Computed values

When CrPt9Ag2 (space group No. 123) (FM state) is calculated with PBEsol, the formation energy is -0.1 eV/atom.